Calculated properties

compound, system, method, remark, ¹⁷O quadrupolar coupling constant C_Q [MHz], η (EFG)
amorphous phase of InGaZnO₄ (270 K/ps quench), "O atom (bonded to 1 In, 2 Ga and 1 Zn; to 2 Ga and 1 Zn without the defect; 3.36 Å from the defect) at an O vacancy holding two H (charge 0; as two H on metals; the missing O was bonded to 2 In and 2 Zn; nearest metals Zn at 1.8 Å, Zn at 2.0 Å, In at 2.2 Å, Ga at 3.4 Å and Ga at 3.5 Å)", r²SCAN, such values missed their lab check; a learned potential made the glass; includes a lasting rearrangement of the glass, 3.31, 0.86